First-principles data

[GGA-PBEsol] PbCs₂Cl₂At₂ [I4/mmm, tetragonal], +1% uniaxial strain along [110]: theoretical Eg = 2.1 eV
[HISS] CdNiRhSc [F-43m, cubic]: theoretical Eg = 0.0 eV
[TPSS] hcp silver [P6₃/mmc, hexagonal], +1.5% shear strain between [11-20] and [0001]: theoretical Eg = 0.0 eV [measured: unstrained Ag (phase not stated): band gap 0 eV (a metal, no gap)]
[r2SCAN meta-GGA] Ru₄CN₂O [P2/m, monoclinic]: theoretical Eg = 0.0 eV
[HSE06 hybrid DFT] ordered AlP₀.₈As₀.₂ [I-4, tetragonal], at 2 GPa: theoretical Eg = 2.2 eV
[DFT-LDA] AuBe₂ [Fd-3m, cubic], on the lattice of Be2Cu: theoretical Eg = 0.0 eV
[HISS] Pd₂CaPSi [I4mm, tetragonal]: theoretical Eg = 0.0 eV
[MVS] AlB2N3 [P63mc], -0.5% biaxial strain in the (0001) plane: theoretical Eg = 4.5 eV
[BEEF-vdW] NiHf₆Sb₂ [P-62m, hexagonal]: theoretical Eg = 0.0 eV
[OFR2] GaCuV₄ [Cmmm, orthorhombic]: theoretical Eg = 0.0 eV
[HISS] TiGeO₄ [I-4m2, tetragonal], -3.6% biaxial strain in the (110) plane, other dimensions held: theoretical Eg = 5.0 eV
[HSE06 hybrid DFT] GaNbO4 [F-43m]: theoretical Eg = 6.6 eV
[GGA-PBEsol] ZnHg₅Se₂Te₄ [P3m1, trigonal], on the lattice of Cd5ZnSe2Te4: theoretical Eg = 0.0 eV
[r2SCAN+rVV10] ZrTa3Si4Te4 [I4mm]: theoretical Eg = 0.0 eV
[HSE06 hybrid DFT] Lu₂Ba₃O₇ [I4/mmm, tetragonal], at 6 GPa: theoretical Eg = 0.0 eV
[mBJ] Al₂PAsO₈ [Cmmm, orthorhombic], +3.6% shear strain between [001] and [100]: theoretical Eg = 3.9 eV